* the transition state of the gas-phase silylation CoCp2 + SiH4 → Co(SiH3)Cp + CpH, quartet path: ωB97X-D3(BJ) length of the forming H–C bond 1.44 angstrom, forming-bond H-C Mayer BO 0.42
* the third intermediate in the aqueous cleavage of the Si-O bond of Si(CH3)(OH)2-OSi(OH)3 (a cluster model of a low-k organosilicate) by HF with H3O⁺, 3 further explicit waters, etchant at 1 mol/L, its parts already together, associative path; at this point: adduct: ωB97M-V/SMD//B3LYP-D4 Si(central)–O(leaving) Wiberg index 0.30, IAO-derived charge of the silicon center 1.85 e, IAO atomic charge on the departing O atom -0.87 e, Si-F Wiberg bond order (new bond) 0.53
* CH3F/Ge(100) adsorption system, bare p(2×2) substrate with buckled dimers, adsorbed as the whole molecule, 0.78 per square nanometre: r2SCAN+rVV10 shortest adsorbate–surface F–Ge distance 2.34 angstrom, largest change in C–F bond distance upon adsorption 0.037 angstrom, largest change in C–H bond distance upon adsorption -0.005 angstrom
* O vacancy close to the Ge(001)/GeO2 interface, 2.1 Å into the amorphous GeO2 from interface 1, total charge 0, reaction: Ge-Ge + H2 → Ge-H + H-Ge: HSE06 + transition-state theory with a kT/h prefactor (remark: one path at one site in one model; may include a change elsewhere in the stack; not checked against measurements) log10 of the ZPE-corrected forward rate constant in s⁻¹ at 125 °C -20.1, log10 of the ZPE-corrected forward rate constant in s⁻¹ at 400 °C -6.4, base-10 logarithm of the reverse rate constant (s⁻¹) including zero-point energy at 125 °C -11.2, base-10 logarithm of the reverse rate constant (s⁻¹) including zero-point energy at 400 °C -1.1
* Ir in Fm-3m, No. 225, pair of substitutional aluminum atoms on the Ir sublattice, periodic simulation cell of 108 sites: PBEsol on rescaled r2SCAN geometries (remark: the same calculation in r2SCAN missed its lab check on indium's pairs in Cu and Ag) binding energy (most stable structure identified, positive for attraction and negative for repulsion) -0.047 eV
* In_Ga point defect in suspended monolayer GaS: r2SCAN+rVV10 with spin–orbit coupling (remark: such values missed their lab check) acceptor ionization energy (1-/0) 3.19 eV, charge-state transition level (1-/0) under the CBM -0.38 eV, ε(0/-1) vs. vacuum -3.30 eV
* bilayer of a-HfO2 on top of a-In3GaZn2O8, Zn atom (bonded to 4 O at 1.96 to 2.00 Å and 1 Ag at 2.59 Å; bonded to the added Ag; 2.7 Å into the amorphous In3GaZn2O8 from the interface) at interstitial Ag (charge +1; 0.5 Å into the amorphous In3GaZn2O8 from the interface) in a stack: r2SCAN ΔSCF on HSE06 geometries (remark: atoms' shifts narrowly missed their lab check; one small model of the interface; includes a wider rearrangement of the stack; atoms move off their sites) ΔBE (Zn 2p, same atom, with defect minus without) 0.32 eV
* zinc-blende GaP in F-43m, Mo on Ga's site: r2SCAN with HSE06 band edges (remark: such peaks were too low in GaN) luminescence peak if a centre of charge +1 captures an electron radiatively 1.15 eV
* anatase TiO2 with 4 Sn for Ti in 8 formula units, one quasi-random cell, stress-free, space group P2221: DD-PBE0 on r2SCAN+rVV10 geometries (remark: not checked against measurements) calculated band gap 4.06 eV
* non-crystalline GeO2, reaction Ge-O + H2 → Ge-H + H-O of one molecule with one Ge-O bond, site selected as typical, Ge–O distance 1.75 Å, first shell of 4 O for the attacked Ge and 2 Ge for the leaving O, Ge–O–Ge = 132°: r2SCAN+rVV10 (remark: not checked against measurements; a learned potential made the glass) energy of the pre-reaction complex relative to the gas-phase molecule and the bare glass -0.08 eV
* IrAl in Pm-3m, V on Al's site at the antiphase boundary on (110), with a shift of 1/2[1-11], after sliding sideways from the ideal structure: DFT-r2SCAN m_V away from the fault (bulk-like site) 1.77 μ_B
* amorphous mixed oxide of indium, gallium and zinc in the atomic proportions 10:1:1, In atom (neighbours O at 2.04, 2.08, 2.19, 2.21 and 2.23 Å; nearest metal Ga at 3.11 Å; 4.12 Å from the defect) at interstitial H (charge 0; as H on metal; nearest metals Zn at 1.7 Å, In at 2.2 Å, In at 2.8 Å, In at 3.0 Å and Ga at 3.2 Å): DFT-r2SCAN (remark: a learned potential made the glass; the structure isn't a minimum in HSE06; this form is never the stable one in HSE06) l = 0 component of the spin population in the atom's PAW augmentation sphere -0.003 electrons, n_p↑ − n_p↓ within the atomic PAW sphere 0.000 electrons, d-orbital spin population in the atom's PAW sphere 0.004 electrons